DFT results

We ran HSE on ScSbTi4O11 (space group Cm) and found that its computed band gap is 2.9 eV. We ran r²SCAN+rVV10 on NbNi$_{6}$Ga (space group No. 187) and found that its computed band gap is 0.0 eV. When Sc$_{3}$YO$_{6}$ (space group No. 148) is calculated with r²SCAN+D3(BJ), the computed band gap is 4.6 eV. We ran TASK on HgWO$_{4}$ (space group No. 15) and found that its computed band gap is 3.2 eV. When Hf$_{2}$Nb$_{2}$N$_{3}$ (space group No. 44) is calculated with HSE12, the computed band gap is 0.0 eV. When NbWS$_{4}$ (space group No. 12) is calculated with HSE, the computed band gap is 0.0 eV. We ran HSE on Cs2Na2ZrS3Se (space group P1) and found that its computed band gap is 3.9 eV. We ran HSEsol+SOC on Ti5Mo (space group P-3m1) and found that its computed band gap is 0.0 eV. We ran GW (G0W0@HSE06) on KHgBiF$_{6}$ (space group No. 174) and found that its computed band gap is 6.3 eV. When Cd$_{2}$ZnSeSTe (space group No. 44) is calculated with M06-2X, the computed band gap is 3.8 eV. When HfTi$_{3}$Ge$_{2}$C$_{6}$ (space group No. 156) (fixed HfTi$_{3}$Si$_{2}$C$_{6}$ cell) is calculated with GGA-PBEsol, the computed band gap is 0.8 eV. We ran rVV10 on POFCl2 (space group P21/c) (at 4 GPa) and found that its computed band gap is 4.8 eV. When ZrPdIn (space group No. 194) is calculated with HSE12s, the computed band gap is 0.0 eV. We ran r²SCAN-L on HfZrS$_{2}$Te$_{2}$ (space group No. 164) ((0001) in-plane biaxial strain of +1.5%, no out-of-plane cell relaxation) and found that its computed band gap is 0.0 eV. In the lab, MnNi3 (Pm-3m) shows a band gap of 0 eV (ordered fcc, metallic, no gap). We ran optB88-vdW on L12 MnNi$_{3}$ and found that its computed band gap is 0.0 eV. When Sr5Mg (space group P-62m) (on the lattice of Ca5Mg) is calculated with HISS+SOC, the computed band gap is 0.0 eV.